DFT results

Within r2SCAN, ordered ZrGe₀.₁₂₅Si₀.₈₇₅ (space group Cm) is found to have a volume of 17.8 Å³/atom.